Simulation summary

According to CAM-B3LYP, Zr2SnS6 (space group P-3m1) (-2.4% biaxial strain in the (0001) plane) has a calculated smallest direct gap of 5.068 eV.
According to hybrid DFT (HSE06), GeIn4STe6 (space group P-3m1, #164) has a density of states within about 0.4 eV of the Fermi level of 0.151 states/eV per atom.
According to AK13, Na2BeGeP2 (space group P3m1, #156) has a calculated band gap of 2.3 eV.
At the DFT (PBEsol) level, CoPd (space group R-3m, #166) (at 3 GPa) shows an orbital moment of the most magnetic element of 0.099 μB.
At the hybrid DFT (HSE06) level, Y2Ag2ZrTiS8 (space group C2/m, #12) shows a lattice constant a of 13.15 Å, a lattice constant b of 7.866 Å, a lattice constant c of 7.460 Å, a density of 4.090 g/cm³, a mean distance to the nearest neighbour of 2.517 Å and a β of the conventional cell of 123.9 °.
At the DFT (r2SCAN) level, Ba5AuZn4 (space group P4/mmm) shows a density of 5.691 g/cm³, a mean distance to the nearest neighbour of 3.499 Å, a lattice constant a of 4.032 Å, a lattice constant c of 20.55 Å and a mean distance from the Au site to its 8 nearest neighbours of 3.468 Å.
At the EV93 level, Sc5P4S (space group I4/mmm, #139) (at 9 GPa) shows a density of states within about 0.2 eV of the Fermi level of 0.190 states/eV per atom.
According to DFT (LDA), AlInSi2S6 (space group P312, #149) has a volume of 20 Å³ per atom.
At the M06 level, cubic cuprous nitride (+3.6% shear strain between [001] and [110]) shows a calculated band gap of 1.8 eV. In experiments on unstrained Cu3N (Pm-3m), the band gap is 1.75 eV.
According to DFT (PBEsol), MnFe2Pt2Pd5 (space group P4mm, #99) (-2.4% biaxial strain in the (001) plane) has a largest spin moment on one atom of 3.635 μB and a mean in-plane stress, positive in tension of -6.416 GPa.
At the r²SCAN+rVV10+SOC level, CdPb4S3Se2 (space group I4/mmm, #139) (remark: doubtful: it includes the strain energy of another functional's geometry) shows a formation energy of -0.6 eV per atom.
According to PET-OMat-S (machine-learned potential), Au2AlFeO4 (space group R-3m) has a bulk modulus of 142 GPa.
At the DFT (PBEsol) level, cadmium metaborate (space group Cccm, #66) shows a lowest optical phonon at the zone centre (negative if imaginary) of 45.23 cm⁻¹, an onset of strong absorption (10 per μm) of 5.037 eV, a reflectance at 589 nm of 9.688 %, a refractive index at 589 nm of 1.904, an extinction coefficient at 589 nm of 0.000 and a refractive index at 193 nm of 2.089.
At the SevenNet-l3i5 (machine-learned potential) level, Ba2Ru4As3P (space group Amm2) shows a volume of 22 Å³ per atom.
At the DFT (r2SCAN) level, WCo3Si5 (space group I-4m2, #119) shows a density of states within about 0.2 eV of the Fermi level of 0.262 states/eV per atom, a shear modulus (Hill average) of 94.46 GPa, a Young's modulus (Hill average) of 245.9 GPa, an elastic constant C11 of 353.6 GPa, an elastic constant C12 of 118.8 GPa and an elastic constant C13 of 153.6 GPa.
At the MACE-MPA-0 (machine-learned potential) level, Ni3AuCu2Bi2 (space group Amm2, #38) shows a volume of 17 Å³ per atom.